First-principles data

Q: What does HSE06 on r2SCAN geometries give for an O atom (bonded to 3 Ga; to 3 Ga and 1 Zn without the defect; 2.98 Å from the defect) at interstitial H (charge -1; as H on metal; nearest metals Zn at 1.7 Å, In at 1.9 Å, Ga at 3.1 Å, Ga at 3.4 Å and Zn at 3.4 Å) in InGaZnO4 (amorphous, low density, 5.53 g/cm³) (remark: such values missed their lab check; a learned potential made the glass; usually not the lowest form at this charge)?
A: The C_Q (e²qQ/h) of ¹⁷O is 4.89 MHz.